SnAuMg2 (space group P4/mmm) / r²SCAN / heat of formation -0.35 eV atom⁻¹